DFT results

MoSi3C4 [P3m1], +4.5% shear strain between [11-20] and [1-100] / PET-OMat-S (machine-learned potential) / energy relative to the unstrained cell 8.877 meV/atom / shear stress 5.835 GPa
SrSn2As2 [No. 166], (0001) plane strained biaxially by -1.6% / MACE-MPA-0 (machine-learned potential) / energy relative to the unstrained cell 3.190 meV/atom / mean in-plane stress, positive in tension -1.133 GPa
Ge3Si3N8 [No. 5], (100) plane strained biaxially by +1.5% / PBEsol / energy relative to the unstrained cell 4.317 meV/atom / mean in-plane stress, positive in tension 4.492 GPa
CdZnW2O8 [No. 3], +1.6% axial strain along [001] at fixed cross-section / CHGNet 0.3.0 (machine-learned potential) / energy relative to the unstrained cell 1.954 meV/atom / uniaxial stress, positive in tension 3.116 GPa
Cu2InAlO4 [No. 164], (10-10) plane strained biaxially by -2% / PET-OMAD-S+D3(BJ) (machine-learned potential) / energy relative to the unstrained cell 10.22 meV/atom / mean in-plane stress, positive in tension -7.208 GPa
Sn3Ge3Si6N16 [P1], -1.5% biaxial strain in the (010) plane / PBEsol / energy relative to the unstrained cell 6.612 meV/atom / mean in-plane stress, positive in tension -5.368 GPa
InAl3As4 [No. 38], -1.5% equibiaxial strain in (010), other strain components zero / r2SCAN / energy relative to the unstrained cell 5.974 meV/atom / mean in-plane stress, positive in tension -2.727 GPa
CuSbPCl [No. 156], (0001) plane strained biaxially by -2.25% / PET-MAD-S 1.6+D3(BJ) (machine-learned potential) / energy relative to the unstrained cell 6.143 meV/atom / mean in-plane stress, positive in tension -2.172 GPa
monoclinic BaBiO3 [No. 12], (100) plane strained biaxially by +3% / r2SCAN+D4 / energy relative to the unstrained cell 21.91 meV/atom / mean in-plane stress, positive in tension 6.964 GPa
SnAl2GeO6 [No. 146], +2.4% equibiaxial strain in (0001), other strain components zero / MACE-MPA-0 (machine-learned potential) / energy relative to the unstrained cell 16.14 meV/atom / mean in-plane stress, positive in tension 9.573 GPa
Ba2CeZrO6 [P4/mmm], +2.4% uniaxial strain along [110], other dimensions held / PBEsol / energy relative to the unstrained cell 6.536 meV/atom / uniaxial stress, positive in tension 5.590 GPa
zincochromite (ZnCr2O4), (001) plane strained biaxially by +2.4% / MACE-MPA-0 (machine-learned potential) (remark: not the ground state) / energy relative to the unstrained cell 8.236 meV/atom / mean in-plane stress, positive in tension 5.054 GPa
Sr2PbTi3O9 [No. 123], (001) plane strained biaxially by +0.5% / PET-MAD-S 1.6 (machine-learned potential) / energy relative to the unstrained cell 0.658 meV/atom / mean in-plane stress, positive in tension 1.742 GPa
Sr3Ti2SnO9 [P4/mmm], +1.2% uniaxial strain along [100] / MACE-MPA-0 (machine-learned potential) / energy relative to the unstrained cell 1.387 meV/atom / uniaxial stress, positive in tension 2.848 GPa
Mg6S3Te2Se [P31m], +1% biaxial strain in the (0001) plane / PBE / energy relative to the unstrained cell 1.244 meV/atom / mean in-plane stress, positive in tension 0.726 GPa
Mg2GeSiO6 [No. 146], +4.5% shear deformation between [11-20] and [0001] / rigid-ion Morse (force field) / energy relative to the unstrained cell 3.964 meV/atom / shear stress 2.959 GPa